Compound, Space group, Case, Functional, Remark, Result
the gas-phase dissociation MnO2Cl → MnOCl + O, -, -, B2GP-PLYP-D3(BJ)//ωB97X-D3(BJ), not checked against measurements; a ground state's spin is unsure; spin-contaminated, bond dissociation energy at 0 K 3.98 eV
alpha-alumina, -, "interstitial Al, charge 0, spin 1/2, about C3 symmetry, nucleus: O with 3 Al at 1.75 to 1.80 Å, 2.94 Å from the atom with the most spin, mean of 3 alike", PBEsol on HSE06 geometries, "the state is in doubt; the sign means little, as η is near 1", quadrupole coupling eQVzz/h of ¹⁷O -3.11 MHz
cubic IrAl, Pm-3m, "P at a vacancy trap on the Al sublattice, P with 8 Ir and 6 Al neighbors, incl. vacancy formation, μ_P from PH3 with H2 released, μ_Al from pure Al", PBEsol on rescaled r2SCAN geometries, "not checked against measurements; the real crystal is probably full of vacancies, unlike this ideal one", solution energy (without zero-point energy) 3.08 eV; solution energy (with zero-point energy from r2SCAN) 2.88 eV
"HfO2 (Pbcn, No. 60) with Sn substituting on 3.12% of the cation sites plus uncompensated vacancies on 1.56% of the O sublattice", -, "fully relaxed, single Hf31SnO63 SQS", r2SCAN+rVV10, -, mean Bader charge of Sn 1.47 e; mean Bader charge of Hf 2.73 e; mean Bader charge of O -1.37 e
clean (001) face of TiSi2 in the C54 structure, -, "C atom (bonded to H, 2 C and Co, and to Ti of the surface; C-C 1.45 Å, C-Co 2.00 Å, C-surface Ti 2.45 Å) of intact adsorbed CoCp2, coverage = 0.64/nm2", PBEsol ΔSCF on r2SCAN+rVV10 geometries, "its lab check passed, but had no case like this; the thin slab distorts; the surface is metastable, as it has a lower form; partly dissociated, with a bond stretched by over 18%", "core-level C 1s binding energy (from the Fermi level, calibrated to one measured line) 284.38 eV"
aqueous reaction H11N7Si4 (SMILES N[Si]12N[SiH]3N[SiH](N[SiH](N3)N1)N2) + H2O → H13N7OSi4 (SMILES N[SiH]1N[SiH]2N[SiH](N1)N[Si](N)(O)N2), -, "undissociated solutes at 1 mol L⁻¹ in pure water, no explicit solvent molecules", LC-ωPBE-D3(BJ)/SMD//B3LYP-D4, checked against only a few measurements, Gibbs energy of reaction at 25 °C -79.4 kJ/mol
tetragonal titanium trialuminide, I4/mmm, "Si substitutional on Ti, rich conditions defined by equilibrium with the elemental solids or by vacancy formation energies falling to zero, other intermetallic or compound phases disregarded", RPBE on r2SCAN geometries, not checked against measurements, "solution energy (Ti-rich, Si from bulk Si) 2.76 eV; solution energy (Al-rich, Si from bulk Si) 1.21 eV"
amorphous indium gallium zinc oxide with an atomic ratio of In:Ga:Zn = 1:3:2, -, "O atom (bonded to 1 In and 3 Zn; 2.70 Å from the defect) at an O vacancy (charge 0; the missing O was bonded to 1 Ga and 3 Zn; nearest metals Zn at 1.4 Å, Ga at 1.6 Å, Zn at 2.0 Å, Zn at 2.0 Å and Ga at 3.1 Å)", DFT (r2SCAN), "such values missed their lab check; a learned potential made the glass; the sign means little, as η is near 1", quadrupole coupling C_Q of ¹⁷O -2.34 MHz; field-gradient asymmetry η 0.98
clean Cu(111) surface, -, "TaCl5 adsorbed on a full inhibitor layer of butanethiol (bound by BuSH → C4H9S* + ½ H2; 6.1 per nm²), in-plane cell area 1.48 nm²", r2SCAN+rVV10, -, shortest distance from the molecule's Ta to an inhibitor's H 2.75 Å; height of the precursor's Ta above the undisturbed layer's top heavy atom 3.5 Å; net Bader charge of the adsorbed molecule -0.27 e
clean W(110) surface, -, "tetrakis(dimethylamido)hafnium adsorbed on a full inhibitor layer of butylphosphonic acid (bound by BuPO3H2 → PC4H10O3* + ½ H2; 5.4 per nm²), less one molecule per cell,, in-plane cell area 1.48 nm²", rev-vdW-DF2//r2SCAN+rVV10, not checked against measurements; the reference layer relaxed to a lower form, molecular adsorption energy (negative if bound) -0.61 eV
H-terminated Ge(100)-(2×1) (one H per dimer atom), -, "ordered monolayer of the alkene C20H40 (Ge-H* + R-CH=CH2 → Ge-CH2CH2R*, R = octadecyl), 3.13 molecules per square nanometre, with 1 in the computational cell", rev-vdW-DF2, this kind of calculation missed its lab check; such tilts were far too large, tilt of the tails from the surface normal 58 degrees
gas-phase dissociation AlMe2Br⁺ → AlMeBr⁺ + CH3, -, -, ωB97M-V//ωB97X-D3(BJ), not checked against measurements, dissociation energy at 0 K 0.90 eV